Calculated properties

According to r²SCAN, an O atom (bonded to 1 In, 1 Ga and 1 Zn at 1.89 to 2.04 Å) in low-density a-InGaZnO4 model with ρ = 4.75 g·cm⁻³ (non-defective cell, melt-quench realization 7) (remark: such values missed their lab check; a learned potential made the glass; the sign means little, as η is near 1) has a ¹⁷O quadrupolar coupling constant C_Q of -3.84 MHz and an electric field gradient asymmetry parameter of 0.97. According to HSE06 on r2SCAN geometries, an O atom (bonded to 1 In, 1 Ga and 1 Zn at 1.80 to 2.08 Å) in amorphous mixed oxide of indium, gallium and zinc in the atomic proportions 2:1:2 (non-defective cell, melt-quench realization 2) (remark: such values missed their lab check; a learned potential made the glass) has a ¹⁷O quadrupolar coupling constant C_Q of -5.77 MHz. At the LAK on r2SCAN geometries level, an O atom (bonded to 1 In, 1 Ga and 1 Zn; 3.39 Å from the defect) at an O vacancy (charge 0; the missing O was bonded to 2 Ga and 1 Zn; nearest metals Ga at 1.5 Å, Ga at 1.6 Å, Zn at 2.1 Å, Zn at 3.4 Å and Ga at 3.5 Å) in amorphous mixed oxide of indium, gallium and zinc in the atomic proportions 1:2:1 (remark: such values missed their lab check; a learned potential made the glass) shows a ¹⁷O quadrupolar coupling constant C_Q of 4.62 MHz. According to HSE06 on r2SCAN geometries, an O atom (bonded to 2 In and 1 Zn; 3.41 Å from the defect) at interstitial H (charge -1; as a hydroxyl; nearest metals In at 2.7 Å, In at 2.7 Å, In at 2.9 Å, In at 3.0 Å and Ga at 3.0 Å) in amorphous mixed oxide of indium, gallium and zinc in the atomic proportions 3:1:1 (remark: such values missed their lab check; a learned potential made the glass; metals trap two of the electrons, and in HSE06 such forms are almost never as stable as charge +1) has a ¹⁷O quadrupolar coupling constant C_Q of 3.71 MHz. According to LAK on r2SCAN geometries, an O atom (bonded to 2 In, 1 Ga and 1 Zn; 2.77 Å from the defect) at interstitial H (charge -1; as H on metal; nearest metals In at 1.9 Å, In at 2.0 Å, In at 2.8 Å, In at 3.1 Å and In at 3.4 Å) in amorphous mixed oxide of indium, gallium and zinc in the atomic proportions 2:2:1 (remark: such values missed their lab check; a learned potential made the glass; usually not the lowest form at this charge; the sign means little, as η is near 1) has a ¹⁷O quadrupolar coupling constant C_Q of -1.43 MHz. According to r²SCAN, an O atom (bonded to 3 Zn; to 4 Zn without the defect; 3.42 Å from the defect) at interstitial H (charge -1; as H on metal; nearest metals Zn at 1.7 Å, Zn at 1.9 Å, In at 2.5 Å, Zn at 2.6 Å and Zn at 2.7 Å) in amorphous ternary oxide containing indium and zinc in a mole ratio of 1 to 5 (remark: such values missed their lab check; a learned potential made the glass; usually not the lowest form at this charge; the sign means little, as η is near 1) has a ¹⁷O quadrupolar coupling constant C_Q of 3.47 MHz and an electric field gradient asymmetry parameter of 0.90. According to LAK on r2SCAN geometries, an O atom (bonded to 3 In and 1 Zn; 3.52 Å from the defect) at an O vacancy holding two H (charge +2; as one H on metal and a hydroxyl; the missing O was bonded to 4 In; nearest metals In at 2.0 Å, In at 2.1 Å, In at 2.4 Å, In at 2.6 Å and In at 3.5 Å) in amorphous ternary oxide containing indium and zinc in a mole ratio of 1 to 1 (remark: such values missed their lab check; a learned potential made the glass) has a ¹⁷O quadrupolar coupling constant C_Q of 2.47 MHz. According to HSE06 on r2SCAN geometries, an O atom (bonded to 1 In, 1 Ga and 2 Zn; 2.52 Å from the defect) at an O vacancy holding two H (charge +2; as one H on metal and a hydroxyl; the missing O was bonded to 1 Ga and 3 Zn; nearest metals Ga at 1.7 Å, Zn at 2.0 Å, Zn at 2.1 Å, Zn at 2.4 Å and Ga at 3.3 Å) in amorphous In-Ga-Zn oxide (In:Ga:Zn = 1:3:6) (remark: such values missed their lab check; a learned potential made the glass; includes a lasting rearrangement of the glass) has a ¹⁷O quadrupolar coupling constant C_Q of 4.01 MHz. At the HSE06 on r2SCAN geometries level, an O atom (bonded to 2 In and 2 Ga at 1.89 to 2.25 Å) in amorphous In-Ga-Zn oxide (In:Ga:Zn = 1:4:1) (defect-free, quenched sample 2) (remark: such values missed their lab check; a learned potential made the glass) shows a ¹⁷O quadrupolar coupling constant C_Q of 1.70 MHz. At the HSE06 on r2SCAN geometries level, an O atom (bonded to 3 In and 1 Zn; 3.09 Å from the defect) at an O vacancy (charge +2; the missing O was bonded to 2 In and 2 Ga; nearest metals Ga at 2.3 Å, In at 2.3 Å, Ga at 2.6 Å, In at 2.6 Å and In at 3.4 Å) in amorphous mixed oxide of indium, gallium and zinc in the atomic proportions 4:2:3 (remark: such values missed their lab check; a learned potential made the glass) shows a ¹⁷O quadrupolar coupling constant C_Q of 1.54 MHz. According to HSE06 on r2SCAN geometries, an O atom (bonded to 4 In; 3.26 Å from the defect) at an O vacancy holding two H (charge +2; as one H on metal and a hydroxyl; the missing O was bonded to 4 In; nearest metals In at 1.9 Å, In at 2.2 Å, In at 2.3 Å, In at 2.5 Å and In at 3.7 Å) in amorphous In2O3 (a-In2O3) (remark: such values missed their lab check; a learned potential made the glass) has a ¹⁷O quadrupolar coupling constant C_Q of -2.91 MHz. At the r²SCAN level, an O atom (bonded to 1 In, 1 Ga and 1 Zn; 2.99 Å from the defect) at an O vacancy (charge +2; the missing O was bonded to 1 In and 2 Ga; nearest metals In at 2.2 Å, Ga at 3.0 Å, Ga at 3.0 Å, Zn at 3.1 Å and Ga at 3.4 Å) in amorphous mixed oxide of indium, gallium and zinc in the atomic proportions 1:1:2 (remark: such values missed their lab check; a learned potential made the glass) shows a ¹⁷O quadrupolar coupling constant C_Q of 6.22 MHz and an electric field gradient asymmetry parameter of 0.43. At the r²SCAN level, an O atom (bonded to 3 In and 1 Zn; 2.81 Å from the defect) at interstitial H (charge +1; as a hydroxyl; nearest metals Zn at 2.3 Å, In at 2.6 Å, Ga at 2.7 Å, In at 2.7 Å and In at 2.9 Å) in amorphous In-Ga-Zn oxide (In:Ga:Zn = 4:1:1) (remark: such values missed their lab check; a learned potential made the glass; includes a lasting rearrangement of the glass) shows a ¹⁷O quadrupolar coupling constant C_Q of 2.96 MHz and an electric field gradient asymmetry parameter of 0.46. At the r²SCAN level, an O atom (bonded to 3 Ga at 1.89 to 1.92 Å) in amorphous mixed oxide of indium, gallium and zinc in the atomic proportions 2:3:1 (non-defective cell, melt-quench realization 1) (remark: such values missed their lab check; a learned potential made the glass) shows a ¹⁷O quadrupolar coupling constant C_Q of 5.88 MHz and an electric field gradient asymmetry parameter of 0.50. According to LAK on r2SCAN geometries, an O atom (bonded to 1 In and 2 Ga; 3.59 Å from the defect) at an O vacancy holding two H (charge 0; as two H on metals; the missing O was bonded to 1 In, 1 Ga and 1 Zn; nearest metals Zn at 1.5 Å, Ga at 2.0 Å, In at 2.2 Å, Ga at 2.8 Å and Zn at 3.7 Å) in amorphous In-Ga-Zn oxide (In:Ga:Zn = 2:1:1) (remark: such values missed their lab check; a learned potential made the glass) has a ¹⁷O quadrupolar coupling constant C_Q of 5.14 MHz. According to r²SCAN, an O atom (bonded to 2 Ga; 3.56 Å from the defect) at interstitial H (charge +1; as a hydroxyl; nearest metals Ga at 2.4 Å, Ga at 2.5 Å, Ga at 2.7 Å, Ga at 3.1 Å and Ga at 3.3 Å) in amorphous Ga2O3 (a-Ga2O3) (remark: such values missed their lab check; a learned potential made the glass; includes a lasting rearrangement of the glass) has a ¹⁷O quadrupolar coupling constant C_Q of -5.93 MHz and an electric field gradient asymmetry parameter of 0.67. According to HSE06 on r2SCAN geometries, an O atom (bonded to 4 In; 3.77 Å from the defect) at an O vacancy holding two H (charge +2; as one H on metal and a hydroxyl; the missing O was bonded to 1 In and 2 Ga; nearest metals In at 1.8 Å, Ga at 1.8 Å, Ga at 2.7 Å, Ga at 2.9 Å and Ga at 3.5 Å) in amorphous ternary oxide containing indium and gallium in a mole ratio of 3 to 1 (remark: such values missed their lab check; a learned potential made the glass) has a ¹⁷O quadrupolar coupling constant C_Q of 2.15 MHz. According to r2SCAN with semicore states, an O atom (bonded to 2 In and 1 Zn at 1.98 to 2.21 Å) in amorphous mixed oxide of indium, gallium and zinc in the atomic proportions 3:1:2 (non-defective cell, melt-quench realization 1) (remark: such values missed their lab check; a learned potential made the glass) has a ¹⁷O quadrupolar coupling constant C_Q of 3.74 MHz. At the HSE06 on r2SCAN geometries level, an O atom (bonded to 1 In and 2 Ga; 3.09 Å from the defect) at interstitial H (charge +1; as a hydroxyl; nearest metals Ga at 2.4 Å, In at 2.7 Å, Ga at 2.8 Å, In at 2.9 Å and In at 3.1 Å) in amorphous ternary oxide containing indium and gallium in a mole ratio of 1 to 1 (remark: such values missed their lab check; a learned potential made the glass; includes a lasting rearrangement of the glass) shows a ¹⁷O quadrupolar coupling constant C_Q of 5.76 MHz. According to LAK on r2SCAN geometries, an O atom (bonded to 4 In; 2.99 Å from the defect) at an O vacancy holding two H (charge 0; as two H on metals; the missing O was bonded to 2 In and 2 Zn; nearest metals In at 2.1 Å, Zn at 2.2 Å, Zn at 2.3 Å, In at 2.3 Å and Zn at 3.3 Å) in amorphous ternary oxide containing indium and zinc in a mole ratio of 2 to 1 (remark: such values missed their lab check; a learned potential made the glass) has a ¹⁷O quadrupolar coupling constant C_Q of 2.19 MHz. At the r²SCAN level, an O atom (bonded to 1 In and 3 Zn; 3.08 Å from the defect) at an O vacancy holding one H (charge +1; as H on metal; the missing O was bonded to 1 In, 1 Ga and 2 Zn; nearest metals Ga at 1.8 Å, Zn at 2.0 Å, In at 2.1 Å, Zn at 2.7 Å and Zn at 3.0 Å) in amorphous mixed oxide of indium, gallium and zinc in the atomic proportions 5:1:6 (remark: such values missed their lab check; a learned potential made the glass) shows a ¹⁷O quadrupolar coupling constant C_Q of 4.02 MHz and an electric field gradient asymmetry parameter of 0.59. At the LAK on r2SCAN geometries level, an O atom (bonded to 2 Ga and 1 Zn at 1.83 to 1.98 Å) in amorphous mixed oxide of indium, gallium and zinc in the atomic proportions 1:3:2 (non-defective cell, melt-quench realization 1) (remark: such values missed their lab check; a learned potential made the glass) shows a ¹⁷O quadrupolar coupling constant C_Q of 5.09 MHz. At the LAK on r2SCAN geometries level, an O atom (bonded to 3 In and 1 Zn at 2.01 to 2.27 Å) in amorphous ternary oxide containing indium and zinc in a mole ratio of 5 to 1 (non-defective cell, melt-quench realization 1) (remark: such values missed their lab check; a learned potential made the glass) shows a ¹⁷O quadrupolar coupling constant C_Q of -2.41 MHz.